Relaxed structures from a DFT study of Si on C's site near the interface of Al2O3 on 4H-SiC(0001)

They can include metastable forms and reference structures, such as a clean host or a free molecule. Learned potentials proposed many of the starting structures, and made any amorphous part.

A periodic cell (Al100C149H8O162Si151, charge +1, net moment 1 μB), relaxed in HSE06:
570
Lattice="10.6706 11.0892 0 -11.5242 11.0892 0 0.2194 0.2714 24.2736" pbc="T T T"
C 3.398 7.522 0.147
C -3.359 11.87 0.127
C 7.741 11.876 0.123
C -7.26 15.451 0.073
C -5.002 17.741 0.145
C -0.78 3.067 0.226
C -3.792 3.735 0.217
C -4.621 6.641 0.229
C 0.424 8.197 0.206
C -5.522 9.606 0.185
C 5.578 9.619 0.173
C -1.21 14.161 0.222
C -4.221 14.816 0.211
C 3.847 15.518 0.182
C -0.004 19.282 0.209
C -2.854 19.991 0.25
C 0.049 0.074 0.284
C -7.679 7.5 0.279
C -2.43 8.898 0.254
C -8.522 10.457 0.275
C 2.577 10.474 0.25
C -0.381 11.168 0.286
C -6.359 12.575 0.319
C 4.739 12.599 0.319
C 2.203 2.313 0.363
C 1.282 5.217 0.363
C -1.644 5.964 0.433
Si 4.708 6.16 0.398
C 1.776 13.42 0.365
C 0.854 16.314 0.365
C -2.072 17.054 0.433
Si -2.501 2.51 0.794
Si -6.368 6.179 0.773
Si 1.693 6.998 0.837
Si -4.213 8.383 0.795
Si 6.888 8.399 0.776
Si -5.047 11.326 0.807
Si 6.05 11.35 0.806
Si -2.925 13.592 0.791
Si -5.923 14.326 0.821
Si 5.172 14.351 0.848
Si 0.448 1.821 0.882
Si -3.375 5.436 0.907
Si -7.187 9.191 0.907
Si 3.912 9.202 0.874
Si -10.235 9.881 0.886
Si 0.867 9.889 0.877
Si -2.106 10.666 0.857
Si 8.994 10.672 0.853
Si 0.023 12.919 0.879
Si -3.803 16.518 0.885
Si 1.265 18.092 0.869
Si 2.63 4.034 0.976
Si -1.195 7.688 0.986
Si -8.046 12.137 0.984
Si 3.052 12.158 0.976
Si 2.2 15.136 1.001
Si -1.621 18.777 0.992
Si -0.401 4.723 1.054
Si -0.823 15.816 1.054
Si 4.733 6.254 2.594
C -2.502 2.515 2.728
C -6.369 6.216 2.71
C -4.197 8.419 2.716
C 6.949 8.484 2.709
C -5.058 11.342 2.727
C 6.038 11.392 2.728
C -2.931 13.593 2.728
C -5.922 14.274 2.748
C 0.476 1.775 2.777
C 2.581 3.958 2.84
C -3.371 5.46 2.793
C 1.729 6.971 2.765
C -1.23 7.702 2.842
C -7.216 9.187 2.781
C 3.859 9.281 2.763
C -10.191 9.908 2.778
C 0.909 9.918 2.774
C -2.081 10.654 2.757
C 9.034 10.673 2.752
C -8.062 12.121 2.831
C 3.027 12.174 2.822
C 0.056 12.885 2.776
C 5.17 14.357 2.753
C 2.182 15.117 2.847
C -3.774 16.545 2.785
C 1.314 18.048 2.776
C -1.652 18.784 2.848
C -0.384 4.727 2.888
C -0.802 15.82 2.885
Si -1.235 1.295 3.398
Si -2.113 4.224 3.436
Si -5.087 4.991 3.392
Si -2.95 7.19 3.412
Si -5.919 7.934 3.362
Si 5.234 8.194 3.448
Si -8.918 8.678 3.414
Si 2.185 8.7 3.422
Si -0.802 9.435 3.419
Si -3.782 10.134 3.382
Si 7.341 10.193 3.378
Si -6.76 10.885 3.418
Si 4.323 10.962 3.41
Si -9.778 11.624 3.423
Si 1.323 11.645 3.418
Si -1.656 12.376 3.396
Si -4.625 13.051 3.369
Si 6.46 13.121 3.368
Si 3.477 13.89 3.435
Si -2.504 15.297 3.438
Si 2.612 16.845 3.418
Si -3.37 18.294 3.421
Si -1.23 20.521 3.421
Si 0.873 3.462 3.465
Si 2.806 5.647 3.542
Si 0.02 6.47 3.467
Si -7.622 13.836 3.451
Si 0.485 14.589 3.463
Si -5.368 15.877 3.498
Si -0.37 17.559 3.465
C -1.231 1.295 5.297
C 0.905 3.494 5.339
C -2.093 4.238 5.32
C -5.08 4.992 5.289
C 0.052 6.466 5.338
C -2.943 7.202 5.301
C -5.924 7.94 5.271
C 5.181 7.984 5.324
C 2.19 8.68 5.314
C -0.799 9.432 5.306
C -3.788 10.149 5.281
C 7.311 10.164 5.28
C -6.774 10.894 5.304
C 4.321 10.913 5.3
C -9.77 11.633 5.31
C 1.33 11.639 5.306
C -1.657 12.381 5.295
C -4.645 13.1 5.278
C 6.453 13.118 5.276
C -7.626 13.854 5.332
C 3.472 13.867 5.318
C 0.484 14.591 5.337
C -2.517 15.324 5.321
C -5.488 16.046 5.343
C 2.613 16.827 5.31
C -0.374 17.554 5.339
C -3.377 18.293 5.311
C 1.757 19.767 5.307
C -1.23 20.52 5.308
C 3.006 5.717 5.371
Si 0.474 1.768 5.947
Si -3.373 5.48 5.928
Si 4.751 6.232 5.922
Si -1.239 7.708 5.934
Si -4.224 8.432 5.922
Si 6.889 8.453 5.949
Si -7.203 9.167 5.926
Si 0.905 9.917 5.938
Si -2.088 10.656 5.922
Si 9.013 10.661 5.926
Si -5.067 11.375 5.921
Si 6.031 11.396 5.917
Si -8.06 12.118 5.936
Si 3.037 12.142 5.93
Si 0.05 12.866 5.941
Si -2.946 13.599 5.933
Si 8.15 13.606 5.932
Si 5.183 14.357 5.922
Si 2.192 15.099 5.942
Si 4.321 17.314 5.927
Si 1.335 18.047 5.949
Si -1.659 18.794 5.934
Si 0.479 20.996 5.937
Si 2.607 3.976 5.979
Si -0.384 4.733 5.952
Si 1.743 6.973 5.98
Si 3.89 9.199 5.953
Si -5.915 14.323 5.957
Si -0.802 15.824 5.951
Si -3.779 16.569 5.954
C 0.482 1.773 7.826
C 2.615 3.993 7.847
C -0.378 4.735 7.83
C -3.361 5.487 7.806
C 4.749 6.225 7.81
C 1.756 6.954 7.848
C -1.232 7.708 7.808
C -4.226 8.434 7.807
C 6.878 8.442 7.824
C -7.208 9.172 7.819
C 3.886 9.184 7.835
C 0.91 9.906 7.819
C -2.091 10.659 7.805
C 9.008 10.66 7.808
C -5.078 11.381 7.803
C 6.02 11.387 7.8
C -8.06 12.128 7.816
C 3.037 12.137 7.811
C 0.055 12.865 7.821
C -2.953 13.605 7.818
C 8.147 13.607 7.817
C -5.912 14.348 7.829
C 5.187 14.359 7.807
C 2.191 15.093 7.824
C -0.806 15.824 7.829
C -3.783 16.576 7.822
C 4.323 17.313 7.814
C 1.333 18.038 7.83
C -1.659 18.796 7.809
C 0.483 20.991 7.818
Si -0.814 3 8.441
Si -1.659 5.988 8.448
Si -2.522 8.932 8.442
Si -0.375 11.134 8.439
Si -3.384 11.876 8.444
Si 7.715 11.88 8.444
Si -6.348 12.619 8.439
Si 4.751 12.632 8.427
Si -1.24 14.09 8.44
Si 3.903 15.586 8.441
Si -0.8 22.219 8.441
Si 1.327 5.223 8.474
Si -4.638 6.709 8.456
Si 3.466 7.455 8.465
Si 0.469 8.184 8.464
Si 8.583 8.935 8.45
Si -5.501 9.658 8.462
Si 5.598 9.669 8.47
Si -8.486 10.408 8.458
Si 2.607 10.422 8.465
Si -9.332 13.355 8.465
Si 1.766 13.368 8.451
Si -4.208 14.864 8.468
Si 6.888 14.868 8.458
Si -7.195 15.584 8.451
Si 0.905 16.313 8.464
Si -2.079 17.078 8.454
Si -5.062 17.802 8.463
Si 3.039 18.537 8.457
Si 0.049 19.265 8.455
C -0.826 2.988 10.317
C -1.64 6.006 10.316
C -4.632 6.705 10.338
C -2.526 8.94 10.316
C 8.575 8.941 10.322
C -0.37 11.119 10.318
C -3.408 11.872 10.336
C 7.691 11.874 10.337
C -6.348 12.639 10.304
C 4.751 12.644 10.296
C -1.254 14.076 10.316
C -7.194 15.581 10.34
C 3.904 15.579 10.333
C -2.065 17.094 10.32
C -5.059 17.796 10.342
C 0.057 19.253 10.345
C -0.795 22.207 10.319
C 1.328 5.207 10.373
C 3.457 7.447 10.357
C 0.481 8.169 10.352
C -5.513 9.654 10.364
C 5.586 9.659 10.369
C -8.488 10.425 10.36
C 2.608 10.431 10.364
C -9.326 13.368 10.368
C 1.772 13.373 10.358
C -4.2 14.89 10.377
C 6.899 14.891 10.37
C 0.902 16.295 10.366
C 3.029 18.533 10.351
Si 0.472 1.762 10.905
Si -0.412 4.728 10.944
Si -2.1 10.658 10.907
Si 8.999 10.66 10.909
Si 0.048 12.854 10.901
Si -2.969 13.592 10.902
Si 8.128 13.596 10.899
Si -5.9 14.356 10.925
Si 5.199 14.359 10.918
Si 2.202 15.096 10.947
Si -0.836 15.815 10.942
Si 4.338 17.31 10.943
Si 2.627 4.005 10.953
Si -3.311 5.548 11.035
Si 4.765 6.223 10.951
Si 1.752 6.925 10.973
Si -1.243 7.727 10.964
Si -4.224 8.422 10.996
Si 6.875 8.426 10.999
Si -7.221 9.165 10.958
Si 3.877 9.172 10.962
Si 0.905 9.887 10.959
Si -5.122 11.38 10.982
Si 5.976 11.388 10.982
Si -8.034 12.154 10.967
Si 3.064 12.162 10.963
Si -3.736 16.637 11.038
Si 1.326 18.01 10.967
Si -1.665 18.815 10.964
Si 0.48 20.97 10.953
H 0.492 1.716 12.379
H 4.736 6.197 12.44
H 0.073 12.806 12.375
H 4.309 17.284 12.433
O -0.527 4.663 12.524
O -2.023 10.739 12.539
O 9.077 10.742 12.54
O -0.95 15.749 12.522
O 2.786 4.023 12.631
O 1.836 6.88 12.633
O -1.352 7.905 12.615
O -4.188 8.29 12.592
O 6.91 8.291 12.595
O -7.345 9.256 12.608
O 3.753 9.265 12.612
O 0.887 9.688 12.601
O -5.35 11.428 12.609
O 5.747 11.438 12.609
O -7.887 12.248 12.642
O 3.211 12.257 12.638
O -3.088 13.53 12.561
O 8.012 13.537 12.559
O -5.908 14.286 12.594
O 5.195 14.29 12.589
O 2.362 15.113 12.626
O 1.409 17.964 12.628
O -1.774 18.993 12.614
O 0.461 20.771 12.595
O -3.101 5.721 12.66
O -3.526 16.81 12.662
Al -6.853 10.827 13.473
Al 4.243 10.838 13.475
Al -2.988 7.432 13.553
Al -7.495 14.005 13.559
Al 3.611 14.012 13.55
Al -3.408 18.525 13.551
Al -1.732 4.098 13.667
Al 2.01 8.494 13.677
Al -0.939 9.441 13.69
Al -1.963 12.135 13.749
Al -2.156 15.185 13.664
Al 1.583 19.578 13.671
Al -1.355 20.53 13.686
Al 9.141 12.136 13.75
Al -4.616 13.459 13.756
Al 6.486 13.46 13.751
Al 2.554 5.426 13.935
Al 2.128 16.513 13.93
O -0.765 2.616 14.136
O -1.193 13.703 14.132
O -0.63 11.119 14.414
O 10.482 11.122 14.406
O -3.351 3.778 14.585
O -2.404 8.91 14.614
O -8.381 10.142 14.594
O 2.717 10.14 14.602
O -3.568 12.122 14.601
O 7.534 12.124 14.598
O -6.375 13.058 14.638
O 4.722 13.059 14.634
O -3.777 14.867 14.583
O -2.824 20.005 14.607
O 3.935 4.402 14.728
O 2.872 7.09 14.727
O 3.512 15.493 14.723
O 2.448 18.176 14.722
O 0.476 8.789 14.78
O 0.05 19.862 14.77
Al 1.08 11.037 14.875
Al -10.004 11.052 14.873
O 1.589 12.749 14.891
O -9.498 12.765 14.885
O 1.268 4.553 14.957
O 0.844 15.634 14.955
O -1.748 16.31 15.049
Al 0.708 2.803 15.059
O -1.325 5.219 15.056
O -5.957 10.483 15.14
O 5.138 10.493 15.143
Al 0.279 13.884 15.058
O -3.464 6.823 15.237
O -3.884 17.917 15.234
Al -3.137 5.143 15.722
Al -3.559 16.235 15.712
Al -4.415 11.188 15.777
Al 6.683 11.195 15.774
Al 0.144 5.492 15.979
Al -0.279 16.575 15.974
Al -7.283 9.623 16.064
Al 3.815 9.626 16.067
Al -2.95 8.386 16.218
Al -6.783 12.466 16.239
Al 4.315 12.469 16.237
Al -3.37 19.483 16.21
Al -7.084 15.484 16.415
Al 4.017 15.487 16.41
Al 2.836 7.17 16.483
Al 2.414 18.256 16.478
O -0.138 2.399 16.638
O 0.971 6.899 16.619
Al 0.371 8.627 16.607
O -10.514 10.679 16.618
O 0.577 10.679 16.626
O -0.577 13.486 16.635
O 0.549 17.98 16.619
Al -0.048 19.71 16.593
O -6.572 8.015 16.82
O 4.527 8.016 16.813
O -8.791 8.886 16.845
O -5.299 15.471 16.756
O 5.803 15.471 16.755
O 2.31 8.89 16.864
O -3.735 10.019 16.894
O 7.369 10.024 16.884
O -5.125 12.473 16.892
O 5.973 12.478 16.892
O -7.636 11.127 17.022
O 3.47 11.129 17.035
O -7.475 13.864 17.13
O 3.621 13.868 17.123
O -1.815 19.559 17.14
O -1.398 8.46 17.154
O -2.209 5.076 17.32
O 3.251 5.54 17.264
O -2.641 16.157 17.308
O 2.826 16.629 17.259
Al 0.234 0.948 17.557
O 0.348 4.709 17.633
Al -0.201 12.041 17.56
O -0.084 15.797 17.632
O -3.808 7.453 17.712
Al -4.678 14.041 17.683
Al 6.422 14.044 17.69
Al -1.492 14.664 17.747
O -4.23 18.549 17.705
Al -1.061 3.577 17.75
Al -9.183 10.444 17.856
Al 1.913 10.46 17.858
O -3 13.719 18.086
O 8.102 13.723 18.082
Al -5.471 7.785 18.197
Al 5.631 7.793 18.187
Al -2.883 17.571 18.343
Al 1.88 5.165 18.409
Al -2.455 6.489 18.358
O -9.685 12.19 18.381
O 1.407 12.207 18.374
Al 1.449 16.267 18.404
O -1.445 11.233 18.544
O 9.656 11.237 18.537
O 0.572 9.07 18.615
Al -8.244 13.196 18.569
Al 2.845 13.216 18.564
O 0.154 20.159 18.62
Al -3.977 10.316 18.678
Al 7.129 10.326 18.667
O -5.553 9.482 18.888
O 5.547 9.497 18.869
Al -1.207 9.078 18.974
Al -1.625 20.16 18.955
O -0.474 2.63 19.24
O 2.378 3.552 19.2
O -0.903 13.717 19.236
O 1.945 14.655 19.198
O -8.405 9.992 19.348
O -1.282 7.251 19.427
O 2.674 10.042 19.371
Al -2.379 12.557 19.397
Al 8.721 12.558 19.393
O -5.363 14.546 19.354
O 5.741 14.558 19.358
O -1.698 18.33 19.396
O -5.736 6.462 19.511
O 5.37 6.462 19.498
O 6.944 11.909 19.546
O -6.917 12.264 19.46
O 4.172 12.3 19.469
O -2.911 9.312 19.614
O 8.2 9.323 19.599
Al 4.306 10.491 19.638
O -4.159 11.905 19.553
O 1.685 6.43 19.678
Al -6.794 10.459 19.672
O -3.383 16.601 19.749
O 1.267 17.526 19.68
O -2.962 5.521 19.766
Al 1.771 8.418 19.809
Al 1.353 19.507 19.833
Al -4.619 5.123 19.942
Al -5.041 16.203 19.924
Al 1.011 2.83 20.106
Al 0.578 13.936 20.106
Al -5.596 13.118 20.43
Al 5.488 13.149 20.449
O 3.389 8.146 20.536
O -7.717 8.125 20.608
Al -1.674 6.294 20.925
Al -2.082 17.384 20.897
Al 4.407 6.894 21.013
O -0.902 9.706 20.97
O -10.022 12.444 21.039
O 1.077 12.471 21.05
O -1.31 20.79 20.967
Al -6.669 6.887 21.052
O 0.685 4.169 21.196
O 9.181 12.246 21.203
O -1.919 12.255 21.204
O 0.248 15.273 21.193
Al 1.49 5.812 21.418
Al -2.589 9.189 21.412
Al 8.522 9.21 21.393
O -6.594 10.32 21.439
O 4.517 10.346 21.408
Al 1.077 16.903 21.422
O 1.352 9.082 21.484
Al -0.383 11.362 21.495
Al 10.717 11.355 21.494
O 0.944 20.161 21.524
O 3.414 5.475 21.59
O -7.135 13.604 21.582
O 3.988 13.656 21.609
O 2.993 16.565 21.607
O -3.234 18.515 21.648
O -0.081 6.837 21.74
O -2.821 7.401 21.717
O -0.507 17.931 21.727
O -4.652 5.147 21.782
O -4.333 13.427 21.791
O 6.77 13.43 21.793
O -5.061 16.241 21.759
O -5.374 7.872 21.858
O 5.689 7.861 21.869
O -1.852 4.692 22.019
Al -8.071 9.312 22.042
Al 3.007 9.394 21.954
O -3.839 10.358 21.974
O 7.259 10.357 21.965
O -2.283 15.795 22.016
Al -8.559 12.491 22.123
Al 2.548 12.558 22.123
Al -3.276 12.031 22.38
Al 7.821 12.033 22.377
Al -3.443 3.958 22.521
Al -0.014 8.533 22.515
Al -5.354 9.589 22.491
Al 5.736 9.598 22.472
Al -3.87 15.047 22.509
Al -4.605 17.883 22.496
Al -0.442 19.615 22.522
Al -4.216 6.783 22.572
Al -7.629 15.098 22.553
Al 3.515 15.163 22.621
Al -0.259 4.205 22.734
Al -0.689 15.312 22.734
O 2.749 10.987 23.024
O -7.566 8.048 23.143
O 3.426 8.134 23.059
O -1.746 9.139 23.132
O -8.343 10.937 23.05
O -11.133 11.424 23.146
O -0.051 11.423 23.148
O -2.175 20.223 23.128
O 2.577 2.772 23.177
O 1.231 5.249 23.226
O 2.174 13.922 23.188
O 0.791 16.359 23.227
H -6.172 12.834 23.499
H 4.934 12.869 23.499
H -1.372 6.281 23.618
H -1.797 17.377 23.619
